1. RuHf$_{2}$Ge$_{2}$ (P4/mbm, tetragonal): PET-OMat-S (machine-learned potential) minimum optical phonon frequency ω$_{min}$ at the Γ point (imaginary modes negative) 50.10 cm-1
2. C$_{10}$HgMn$_{2}$O$_{10}$ (P$\bar{1}$, triclinic), +4.5% isotropic strain within the (010) plane: DFT-HSE06 calculated smallest direct gap 3.684 eV